Computed values

Mn1 O6 Pd3 in Cmmm / HSE06 hybrid DFT / high-frequency dielectric constant ε_∞ 10.4 / n 3.23 / n_max − n_min 0.144 / normal-incidence reflectivity from ε_∞ 0.278 / electronic polarizability α_e 20.2 Å³ per formula unit
ordered Cd0.75Zn0.25O in P-43m, electrons as charge carriers / HSE06 + SOC / Seebeck coefficient α for a doping density of 1e+18/cm³ at 300 K -271 μV K⁻¹ / Seebeck coefficient α for a doping density of 1e+19/cm³ at 300 K -106 μV K⁻¹ / Seebeck coefficient α for a doping density of 1e+20/cm³ at 300 K -29 μV K⁻¹
As1 Ca1 F1 Ru1 in P4/nmm / r2SCAN meta-GGA / a-axis resistivity at 300 K 20 micro-ohm cm / electrical resistivity along the c axis at 300 K 9000 micro-ohm cm
Ba1 La2 S5 Zn1 in I4/mcm / r2SCAN meta-GGA / average second-order on-site IFC of Ba atoms 45 N/m / average second-order on-site IFC of La atoms 114 N/m / average second-order on-site IFC of Zn atoms 121 N/m / average second-order on-site IFC of S atoms 96 N/m
B1 C1 Ca3 Cl2 N1 in Pnma / r2SCAN meta-GGA / first moment of the normalized calcium partial phonon density of states 196 cm⁻¹ / first moment of the normalized boron partial phonon density of states 727 cm⁻¹ / first moment of the normalized carbon partial phonon density of states 544 cm⁻¹ / first moment of the normalized nitrogen partial phonon density of states 499 cm⁻¹ / first moment of the normalized chlorine partial phonon density of states 161 cm⁻¹
BiInWO6 in P-31c, electrons / r2SCAN + SOC / Seebeck coefficient α for a doping density of 1e+18/cm³ at 900 K -675 μV K⁻¹ / Seebeck coefficient α for a doping density of 1e+19/cm³ at 900 K -477 μV K⁻¹ / Seebeck coefficient α for a doping density of 1e+20/cm³ at 900 K -282 μV K⁻¹ / Seebeck coefficient α for a doping density of 1e+21/cm³ at 900 K -106 μV K⁻¹
Ca2ZnN2 in I4/mmm / r2SCAN meta-GGA / lattice dilation term of the bandgap temperature coefficient at 300 K 0.08 meV/K / zero-point lattice expansion (ZPLE) contribution to the band gap ZPR 17 meV / band gap shift at 300 K due to zero-point and thermal lattice expansion 30 meV
Hg1 P2 in P6_3/mmc, hole carriers / HSE06 + SOC / Seebeck coefficient α for a doping density of 1e+18/cm³ at 300 K 326 μV K⁻¹ / Seebeck coefficient α for a doping density of 1e+19/cm³ at 300 K 151 μV K⁻¹ / Seebeck coefficient α for a doping density of 1e+20/cm³ at 300 K 52 μV K⁻¹ / Seebeck coefficient α for a doping density of 1e+21/cm³ at 300 K 61 μV K⁻¹